First-principles data

Li2Au2Sn (R-3m) (wavelength: 633, thickness: 10) was studied in PBEsol, where its smallest principal value of ħω_p equals 5.36 eV, its principal plasma energy ratio ħω_p,mid/ħω_p,max equals 1, its optical reflectance for 633 nm light equals 70 %, its plasmonic figure of merit −ε′/ε″ at 633 nm equals 0.86, its CIELAB L* equals 82 and its a* equals 3.